{"formula": "titanium niobium silicide (TiNbSi4)", "sg": "Amm2", "xc": "PBEsol", "mean density of states in a window of roughly ±0.2 eV centred on E_F [states/eV per atom]": 0.416}